Simulation summary

1. (10-10) LaCl3 surface, reaction La* + 3 Cl* + dmpe(g) → La vacancy + LaCl3(dmpe)(g) (dmpe = 1,2-bis(dimethylphosphino)ethane) at a top La atom (originally bonded to 8 Cl), 1.96 nm² surface cell: ωB97M-V//r²SCAN+rVV10 (remark: not checked against measurements) overall reaction energy per atom removed 3.48 eV